compound, symmetry, method, net magnetic moment μ [μB/atom]
tetragonal LaEuMn2O6, P4/mmm, DFT (PBEsol), 1.3